Calculated properties

| compound | symmetry | system | theory | remark | result |
|---|---|---|---|---|---|
| orthorhombic Tl3VO4 | Imm2 | - | HSE06 | - | calculated band gap 3.36 eV |
| monoclinic Li3Zn4GaAl2Si10S10 | C2/m | - | r2SCAN+rVV10 | - | mass density 2.82 g/cm3; energy relative to competing phases 28 meV/atom; cohesive energy 4.15 eV per atom |
| BiOS | I4/mmm | - | HSE06 | - | calculated direct band gap 1.75 eV |
| hexagonal TaNbV16N18 | P-6m2 | - | PBEsol | - | bulk modulus K 358 GPa |
| Ga2SiSe5 | C2221 | - | r2SCAN+rVV10 | - | calculated band gap 1.17 eV |
| trigonal Sr2Ni | P-3m1 | - | r2SCAN+rVV10 | - | largest site-resolved magnetic moment 0.31 Bohr magnetons; saturation magnetisation μ_0M_s 0.00 T; absolute spin polarisation at the Fermi level 0.00 %; energy of the lowest non-ferromagnetic order relative to the ferromagnetic state -10 meV per magnetic atom |
| cubic CdBe31Te32 | P-43m | - | HSE06 | - | calculated band gap 2.70 eV |
| orthorhombic Mo9HgB9 | Imma | - | r²SCAN | - | volume per atom 11.0 A^3/atom |
| monoclinic CrNb4V2SiO20 | P2 | - | r²SCAN | - | volume per atom 12.9 A^3/atom |
| Cr9Si2O15(CH3)2(BO3) | P3 | - | r2SCAN+U+rVV10 | - | largest site-resolved magnetic moment 2.38 Bohr magnetons; saturation magnetisation μ_0M_s 0.00 T; energy of the lowest non-ferromagnetic order relative to the ferromagnetic state -89 meV per magnetic atom |
| CoO2 | I41/amd | (110) surface, on: cation | r2SCAN+U | with the NH3 split | E_ads(NH3) on a metal or metalloid ion -1.34 eV |
| Lu2Mg2Si2Te | R-3m | - | r2SCAN+rVV10 | - | formation energy per atom -0.74 eV per atom |
| Ba6AgS5 | P-3m1 | (01-13) surface | r2SCAN+rVV10 | - | surface formation energy 0.51 J/m^2 |
| (102)-oriented tetragonal Ta2Ir2GaSb surface | I-42d | - | r2SCAN+rVV10 | - | surface formation energy 2.58 J/m^2 |
| Mn3V2O8 | Cmce | - | r2SCAN+U | - | mass density 4.24 g/cm3; energy relative to competing phases -18 meV/atom |
| orthorhombic TiCr2B4 | Immm | no spin | r²SCAN | - | shear modulus 237 GPa; Young's modulus E 560 GPa |
| tetragonal ScZrGe2 | I41md | - | r2SCAN+rVV10 | - | shear modulus 68 GPa; Young's modulus E 170 GPa |
| orthorhombic TaCuAs2 | Pnma | no spin | r²SCAN | - | volume per atom 16.9 A^3/atom |
| (10-12)-oriented trigonal LuScSb2 surface | P-3m1 | - | r2SCAN+rVV10 | - | surface formation energy 1.15 J/m^2 |
| hexagonal ErCu2Al3 | P6/mmm | - | r²SCAN | - | formation energy per atom -0.47 eV per atom |
| (211)-oriented tetragonal Ba12PbZn12ZrS28 surface | I4/m | - | r²SCAN | - | surface formation energy 0.47 J/m^2 |
| monoclinic MoSi2O7 | Cc | - | r2SCAN+U | - | formation energy per atom -2.59 eV per atom |
| rhombohedral RbSbO3 | R-3 | - | HSE06 | - | calculated direct band gap 4.80 eV |
| Cu(NO3)2 | R-3 | - | r2SCAN+U+rVV10 | - | shear modulus 12 GPa; Young's modulus E 29 GPa |
| chalcopyrite BeSiP2 | - | - | HSE06+D3 | - | calculated band gap 1.74 eV |
| (001)-oriented tetragonal Nd2CoO4 surface | I4/mmm | - | r²SCAN | - | surface formation energy 1.11 J/m^2 |
| MgGe3O7 | P-1 | (-121) surface | r²SCAN | - | surface formation energy 1.04 J/m^2 |
| (111)-oriented cubic LiBeSb surface | F-43m | - | r2SCAN+rVV10 | - | surface formation energy 0.83 J/m^2 |
| hexagonal KLa2Te3 | P63/mmc | - | r2SCAN+rVV10 | - | mass density 5.27 g/cm3; energy relative to competing phases 16 meV/atom; cohesive energy 4.58 eV per atom; total DOS at the Fermi energy 0.34 per eV per atom |
| (20-1)-oriented monoclinic Fe8Ga surface | C2/m | - | r²SCAN | - | work function φ 4.31 eV |
| tetragonal KNaSr2Ti2Ta2N8 | P4mm | - | HSE06 | - | calculated band gap 1.32 eV |
| (011)-oriented triclinic Ba31CaTi7SiN32 surface | P1 | - | r²SCAN | perhaps lowered by a distortion | surface formation energy 0.64 J/m^2 |